Y2NbIr4Si3 (space group P-4m2) by r²SCAN → wavelength at the reflectance minimum 510 nm, dip reflectance 42 %
Pt2InSe3 (space group P-3m1) by r²SCAN → wavelength at the reflectance minimum 500 nm, dip reflectance 44 %
Hf2Pt3Zn2 (space group C2/m) by r²SCAN → wavelength at the reflectance minimum 400 nm, dip reflectance 35 %
L21 LuCu2In by r²SCAN → wavelength at the reflectance minimum 450 nm, dip reflectance 40 %
Mg9InGa2 (space group P4/mmm) by r²SCAN → wavelength at the reflectance minimum 520 nm, dip reflectance 78 %
Zr4Te5Se (space group C2/m) by r2SCAN+rVV10 → wavelength at the reflectance minimum 440 nm, dip reflectance 30 %
SmCuSb2 (space group P4/nmm) by r²SCAN → wavelength at the reflectance minimum 480 nm, dip reflectance 46 %
HoCuAs2 (space group P4/nmm) by r²SCAN → wavelength at the reflectance minimum 470 nm, dip reflectance 37 %
MgRuGe (space group Pnma) by r²SCAN → wavelength at the reflectance minimum 490 nm, dip reflectance 41 %
Zr4AuC2Sb (space group P-6m2) by r²SCAN → wavelength at the reflectance minimum 510 nm, dip reflectance 40 %
SrAl5 (space group P6/mmm) by r²SCAN → wavelength at the reflectance minimum 620 nm, dip reflectance 66 %
CaCu2BS4 (space group I-42m) by r²SCAN → wavelength at the reflectance minimum 720 nm, dip reflectance 11 %